At the r2SCAN+rVV10 on r2SCAN geometries level, (111) cleavage with Zr replacing Rh atoms at the fracture plane in metallic rhodium (Rh) (space group Fm-3m) (4.0 Zr per nm² or 1 per 4 primitive cells of the plane, neutral cell, cut between atomic planes 2.19 Å apart) (remark: not checked against measurements; r2SCAN probably overstates the clean faces' magnetism) shows a change in the rigid work of separation per Zr atom (from the pure crystal's) of -0.07 eV, a peak traction (in rigid separation, estimated at r2SCAN's peak opening) of 35.0 GPa and a relative change in the peak traction (from the pure crystal's, estimated at r2SCAN's peak opening) of -5.7 %.